Compound; Space group; Method; Result
MgCdTe2; Amm2, No. 38; r2SCAN and r2SCAN+rVV10; "largest Pockels coefficient 3.91 pm/V; largest n3r 54.7 pm/V; largest n3r over the permittivity along the field 6.55 pm/V"
Na2ZnSiO4; Pc, No. 7; r²SCAN; "largest Pockels coefficient 0.95 pm/V; largest n3r 4.06 pm/V; largest n3r over the permittivity along the field 0.68 pm/V"
InAlSe3; Cmc21, No. 36; r2SCAN and r2SCAN+rVV10; "largest Pockels coefficient 3.66 pm/V; largest n3r 50.8 pm/V; largest n3r over the permittivity along the field 3.92 pm/V"
BaV2F12; C2; r2SCAN and r2SCAN+rVV10; "largest Pockels coefficient 3.57 pm/V; largest n3r 14.2 pm/V; largest n3r over the permittivity along the field 2.18 pm/V"
Na5Sm4Si4O16F; I-4, No. 82; r²SCAN; "largest Pockels coefficient 0.29 pm/V; largest n3r 1.51 pm/V; largest n3r over the permittivity along the field 0.13 pm/V"
WSe2; P-6m2, No. 187; r2SCAN and r2SCAN+rVV10; "largest Pockels coefficient 0.15 pm/V; largest n3r 7.60 pm/V; largest n3r over the permittivity along the field 0.55 pm/V"
Y2VO4(PO4); I-4m2; r²SCAN; "largest Pockels coefficient 1.02 pm/V; largest n3r 6.23 pm/V; largest n3r over the permittivity along the field 0.55 pm/V"
WMoSe4; P-6m2, No. 187; r2SCAN and r2SCAN+rVV10; "largest Pockels coefficient 0.26 pm/V; largest n3r 15.7 pm/V; largest n3r over the permittivity along the field 1.02 pm/V"
RbCu2VS4; Ama2, No. 40; r²SCAN; "largest Pockels coefficient 1.72 pm/V; largest n3r 23.5 pm/V; largest n3r over the permittivity along the field 2.91 pm/V"
Ag3TaTe2Se2; Cmm2, No. 35; r2SCAN and r2SCAN+rVV10; "largest Pockels coefficient 0.94 pm/V; largest n3r 13.7 pm/V; largest n3r over the permittivity along the field 2.11 pm/V"
Ag2CuAsO4; P1, No. 1; r²SCAN; "largest Pockels coefficient 21.8 pm/V; largest n3r 347 pm/V; largest n3r over the permittivity along the field 31.1 pm/V"
TlNbOBr4; C2, No. 5; r2SCAN and r2SCAN+rVV10; "largest Pockels coefficient 10.9 pm/V; largest n3r 130 pm/V; largest n3r over the permittivity along the field 10.7 pm/V"
Bi3(Se2O5)(SeO3)3F; P21, No. 4; r²SCAN; "largest Pockels coefficient 2.41 pm/V; largest n3r 18.7 pm/V; largest n3r over the permittivity along the field 1.19 pm/V"
CuAl5S8 thiospinel; -; r²SCAN; "largest Pockels coefficient 0.52 pm/V; largest n3r 7.93 pm/V; largest n3r over the permittivity along the field 0.75 pm/V; refractive index 2.474"
CaZnOS; Cmc21; r²SCAN; "largest Pockels coefficient 1.57 pm/V; largest n3r 13.0 pm/V; largest n3r over the permittivity along the field 1.47 pm/V"
Cu3NbSe2S2; Cmm2, No. 35; r²SCAN; "largest Pockels coefficient 0.98 pm/V; largest n3r 16.3 pm/V; largest n3r over the permittivity along the field 2.39 pm/V"
CuAu-ordered CuAlS2; -; r²SCAN; "largest Pockels coefficient 0.79 pm/V; largest n3r 11.0 pm/V; largest n3r over the permittivity along the field 1.43 pm/V"
Li2TeO4; P4122, No. 91; r²SCAN; "largest Pockels coefficient 0.04 pm/V; largest n3r 0.22 pm/V; largest n3r over the permittivity along the field 0.03 pm/V"
CdZn2Te3; Cc, No. 9; r2SCAN and r2SCAN+rVV10; "largest Pockels coefficient 4.90 pm/V; largest n3r 106 pm/V; largest n3r over the permittivity along the field 10.1 pm/V"
MgZn3Se4; I-42m, No. 121; r²SCAN; "largest Pockels coefficient 2.29 pm/V; largest n3r 31.7 pm/V; largest n3r over the permittivity along the field 3.64 pm/V"
Ag2MgSiSe4; I-42m, No. 121; r2SCAN and r2SCAN+rVV10; "largest Pockels coefficient 1.94 pm/V; largest n3r 30.8 pm/V; largest n3r over the permittivity along the field 3.60 pm/V"
MgZnTe2; Pmn21, No. 31; r2SCAN and r2SCAN+rVV10; "largest Pockels coefficient 3.28 pm/V; largest n3r 51.8 pm/V; largest n3r over the permittivity along the field 5.92 pm/V"
W3MoSe4S4; P3m1, No. 156; r2SCAN and r2SCAN+rVV10; "largest Pockels coefficient 0.13 pm/V; largest n3r 4.75 pm/V; largest n3r over the permittivity along the field 0.36 pm/V"
BaSi7N10; Pc, No. 7; r²SCAN; "largest Pockels coefficient 0.53 pm/V; largest n3r 4.36 pm/V; largest n3r over the permittivity along the field 0.37 pm/V"